DFT results

trigonal Cd$_{3}$Mg$_{3}$SSe$_{5}$ (space group P3m1) by DFT (PBEsol) -> elastic stiffness constant C$_{13}$ 37.29 GPa, elastic stiffness constant C$_{33}$ 77.34 GPa, elastic stiffness constant C$_{44}$ 13.15 GPa, VRH Poisson's ratio 0.367, aggregate compressional wave velocity V$_{P}$ 4.033 km s⁻¹, isotropic aggregate V$_{S}$ 1.850 km s⁻¹